RbNaCdO2 (C2/c, monoclinic) / GGA-PBEsol (remark: doubtful) / average electronic part of the relative permittivity: 3.879 / long-wavelength index of refraction (isotropic average): 1.970
NaAg3ZrSe2S2 (Cmm2, orthorhombic) / GGA-PBEsol / average electronic part of the relative permittivity: 5.764 / long-wavelength index of refraction (isotropic average): 2.401
La3GaAl4O12 (Cm, monoclinic) / GGA-PBEsol / average electronic part of the relative permittivity: 3.764 / long-wavelength index of refraction (isotropic average): 1.940
ScIn3Si4O14 (R-3m, rhombohedral) / GGA-PBEsol / average electronic part of the relative permittivity: 4.276 / long-wavelength index of refraction (isotropic average): 2.068 / signed birefringence (nε − nω): -0.015